First-principles data

DFT (PBEsol) predicts that an atomically thin sheet of S2 Se4 Sn1 Ta1 Zr1 (remark: doubtful: it includes the strain energy of another functional's geometry) has a ΔEf of -0.8 eV/atom.